{"formula": "monoclinic HfO2", "sg": "P21/c", "case": "V_{O}-Sn_{Hf}, at the O site with 3 Hf neighbors (average distance 2.08 Å), spin moment 0 μB in the +2 charge state and 1 μB in the +1 charge state, with the +2 charge state in a metastable structure", "xc": "r2SCAN meta-GGA", "remark": "one charge is never the lowest (negative U); this method missed its lab check", "transition level above valence band (+2/+1) [eV]": 2.35, "transition level below conduction band (+2/+1) [eV]": 2.24}